With r2SCAN, we obtain for Cd substituting for Zn (CdZn) in Ba₄AgZn (space group P4/mmm, No. 123) (1 in 4) a lattice parameter a of 4.166 angstrom, a cell parameter along the c axis of 15.27 angstrom, a doped-site bond distance d_avg, averaged over the 8 nearest neighbours of 3.559 angstrom and a relative change in volume per atom of 1.109 %.
With r2SCAN+SOC, we obtain for P substituting for Sb (PSb) (site 1 of 6) in In₄GaAlSb₆ (space group Pmm2, No. 25) (1 in 12) (remark: doubtful) a substitutional energy of 0.10 eV.
Calculations on a neutral B interstitial in Ni7Al (space group Fm-3m) (32-atom cell, Al-rich) with PET-OMat-S (machine-learned potential) (remark: doubtful: the cell's symmetry or starting geometry may have kept it from a lower structure) yield a defect formation enthalpy ΔHf of 0.59 eV.
With PBEsol, we obtain for a neutral In-on-Hf antisite (InHf) (site 2 of 2) in Hf₂InTe₄ (space group P2/m, No. 10) (28-atom cell, from the pure elements) a defect formation enthalpy ΔHf of 1.67 eV.
Calculations on Sb substituting for Se (site 1 of 3) in PdSe6Cl2 (space group P21/c) (1 in 24) with r2SCAN yield a total magnetization of the cell of 1 μB and a highest spin moment of any atom of 0.348 μB.
Calculations on GaBN₂ (space group Amm2, No. 38) with RPA@r2SCAN (remark: doubtful: the cell and its end members may not have kept one structure) yield an alloy formation enthalpy from the P-6m2 parent compounds BN and GaN of 191.1 meV per atom.
Calculations on Ni₆TiSi₂Ge₂ (space group Amm2, No. 38) with LAK (remark: doubtful: it includes the strain energy of another functional's geometry) yield an enthalpy of formation of -0.36 eV/atom.
With HSE06, we obtain for the Ti₂Ge (10-10) surface (space group P6₃/mmc, No. 194) (11.6 Å film) (remark: doubtful: it includes the strain energy of another functional's geometry) a surface energy σ of 2.26 J m⁻².
With HSE06, we obtain for β-NaBH₄ (space group P4₂/nmc, No. 137) a calculated max. energy gap near EF of 7.622 eV and a calculated gap between the highest occupied and lowest unoccupied levels of 7.622 eV.
With PET-OMAD-S (machine-learned potential), we obtain for the RbSb (001) surface (space group P2₁2₁2₁, No. 19) (12.7 Å film) a surface energy σ of 0.15 J m⁻².
Calculations on Be substituting for Al (BeAl) in C11b Cr₂Al (1 in 9) with PBEsol yield a substitutional energy of 0.88 eV.
Calculations on the Hf₃Zn₂In (101) surface (space group P4/mmm, No. 123) (11.7 Å film) with HSE06 yield a density of states within about 0.2 eV of the Fermi energy of 0.745 states/eV per atom.